NiCl$_2$ on the Ni-terminated (100) surface of δ-Ni$_2$Si (axes b < a < c) bearing 9.6 O atoms per nm², lateral cell area: 1.05 nm² / rev-vdW-DF2 (remark: the surface itself rearranges; an adsorbed state may be short-lived; it may split as it lands; the layer has a lower arrangement that the search missed; may include a further rebuilding of the surface) / shortest bond from adsorbate Ni to surface Si: 2.27 Å / shortest bond from adsorbate Ni to surface Ni: 2.47 Å / shortest bond from adsorbate Cl to surface Si: 2.14 Å / shortest bond from adsorbate Cl to surface Ni: 2.22 Å / longest Ni-Cl bond length within the adsorbate: 2.32 Å